Computed values

Crystal & Space group & Theory & Remark & Result & observed \\
\hline
CoCuIn2 & P4/mmm, no. 123 & HSE06 & not the ground state; doubtful: it relaxed to a cell whose proportions differ from the given one's by over 8% & E_f 0.04 eV/atom & - \\
Al2AsIn3N4 & R3m, no. 160 & r²SCAN & doubtful & DOS within ~0.2 eV of EF 0.054 states/eV per atom & - \\
Fe2LaPSi & I4mm, no. 107 & r²SCAN+rVV10 & - & mean atomic volume 15.7 Å^3/atom & - \\
Al3N4Sc & Amm2, no. 38 & PBEsol & - & mean atomic volume 11.4 Å^3/atom & - \\
Au2BaNi & R-3m, no. 166 & HSE12s+SOC & - & calculated band-gap energy 0.00 eV & - \\
GeTi2 & I4/mmm, no. 139 & r²SCAN & - & electron-phonon resistivity at 300 K 49.9 micro-ohm cm & - \\
As2CNV4 & P-3m1, no. 164 & r²SCAN+SOC & - & E_f -0.75 eV/atom & - \\
rock-salt ZnO & Fm-3m & QSGW & - & calculated minimum direct band gap 4.870 eV & ZnO (P63mc): band gap = 3.2 eV (300 K) \\